First-principles data

| Compound | Case | Theory | Remark | Result |
|---|---|---|---|---|
| amorphous SiO₂ with 4.1×10¹⁴ OH/cm² | reaction [C4H9O3P]H* + Ru(EtCp)(dmpd) → [C4H9O3P]Ru(EtCp)* + Hdmpd (Ru(EtCp)(dmpd) = (2,4-dimethylpentadienyl)(ethylcyclopentadienyl)ruthenium) at a full inhibitor layer of butylphosphonic acid (bound by BuPO3H2 + OH* → PC4H10O3* + H2O; 3.4 per nm²), 1.45 nm² supercell, gas pressure 10 Pa | transition-state theory on ωB97M-V//r2SCAN+rVV10 | not checked against measurements; a higher saddle may lie on the way; an unconfirmed saddle; one patch of a glass that a learned potential made; the separated products may be too high; the slab has a lower form; with estimated vibrations | lg(r_net / s⁻¹) per site, competing pathways excluded, T = 250 °C -7.9; lg(r_net / s⁻¹) per site, competing pathways excluded, T = 350 °C -6.7 |
| amorphous HfO2 with 6.7 OH per nm² | reaction O-H* + CoCp2 → O-Co(C5H5)* + CpH (CoCp2 = bis(cyclopentadienyl)cobalt), 1.19 nm² cell, gas at 10 Pa | transition-state theory on HSE06-D3(BJ)//r2SCAN+rVV10 | r2SCAN+rVV10 missed its lab check on sticking probabilities; a spin crossing wasn't calculated; its electronic state is in doubt; one patch of a glass that a learned potential made | lg(r_net / s⁻¹) per site, competing pathways excluded, T = 150 °C -5.9; lg(r_net / s⁻¹) per site, competing pathways excluded, T = 250 °C -4.0; lg(r_net / s⁻¹) per site, competing pathways excluded, T = 350 °C -3.4; lg(r_net / s⁻¹) per site, competing pathways excluded, T = 450 °C -3.0 |
| clean tungsten (110) surface | reaction [C6H5N]H* + AlEt3 → [C6H5N]AlEt2* + C2H6 (AlEt3 = triethylaluminium) at a full inhibitor layer of aniline (bound by aniline → C6H6N* + ½ H2; 2.7 per nm²), 1.48 nm² supercell, gas pressure 10 Pa | transition-state theory on optB88-vdW//r2SCAN+rVV10 | not checked against measurements; with estimated vibrations | lg(r_net / s⁻¹) per site, competing pathways excluded, T = 150 °C -0.7; lg(r_net / s⁻¹) per site, competing pathways excluded, T = 250 °C -0.5; lg(r_net / s⁻¹) per site, competing pathways excluded, T = 350 °C -0.9 |
| TiN(111), with a full layer of O in the places of the next N, and H on one O in three, carrying the product of Ru(chd)(CO)3 → Ru(chd)(CO)2* + CO | H2 adsorbed, surface cell area 0.93 nm² | transition-state theory on optB88-vdW//r2SCAN+rVV10 | not checked against measurements | Arrhenius activation energy of molecular desorption at 250 °C 0.05 eV; log10(k_des/s⁻¹) for molecular desorption at 150 °C 12.3; log10(k_des/s⁻¹) for molecular desorption at 250 °C 12.4; log10(k_des/s⁻¹) for molecular desorption at 350 °C 12.5; log10(k_des/s⁻¹) for molecular desorption at 450 °C 12.5 |
| bare Cu(111) | reaction Ru(EtCp)2 → Ru(EtCp)* + EtCp* (Ru(EtCp)2 = bis(ethylcyclopentadienyl)ruthenium) at a full inhibitor layer of 1,2-ethanedithiol (bound by ethanedithiol → C2H5S2* + ½ H2; 6.1 per nm²), less one molecule per cell,, 1.48 nm² cell, gas at 10 Pa | transition-state theory on optB88-vdW//r2SCAN+rVV10 | not checked against measurements; a surface atom is drawn up, over an unknown barrier; from a constrained structure, not a true saddle; the final products' energy is unknown; the reference layer relaxed to a lower form; with estimated vibrations | lg(r_net / s⁻¹) per site, competing pathways excluded, T = 150 °C -27.3; lg(r_net / s⁻¹) per site, competing pathways excluded, T = 250 °C -22.2; lg(r_net / s⁻¹) per site, competing pathways excluded, T = 350 °C -18.7 |
| bare Ru(0001) | triisobutylaluminium adsorbed on a full inhibitor layer of butanethiol (bound by BuSH → C4H9S* + ½ H2; 5.7 per nm²), 1.57 nm² cell, gas at 10 Pa | transition-state theory on r2SCAN+rVV10 | not checked against measurements; with estimated vibrations | common logarithm of the fraction of sites occupied by the intact molecule at equilibrium at 250 °C, disregarding reactions -9.6 |